DFT results

bare Rh(111), ordered monolayer of the sulfonic acid C4H10O3S (R-SO3H → RSO3* + ½ H2, R = butyl) | optB88-vdW on rev-vdW-DF2 geometries (remark: not checked against measurements; a small difference, which magnifies errors) | reaction energy per added molecule (on going from 3.22 to 4.02 per nm², negative if favourable) -1.5 eV | reaction energy per added molecule (on going from 4.02 to 4.60 per nm², negative if favourable) -2.0 eV
adsorbate-free Pt(111) surface, ordered monolayer of the carboxylic acid C13H26O2 (R-COOH → RCOO* + ½ H2, R = dodecyl) | r2SCAN+rVV10 on rev-vdW-DF2 geometries (remark: not checked against measurements; a small difference, which magnifies errors) | reaction energy per added molecule (on going from 3.75 to 4.28 per nm², negative if favourable) -1.4 eV | reaction energy per added molecule (on going from 4.28 to 5.00 per nm², negative if favourable) -1.0 eV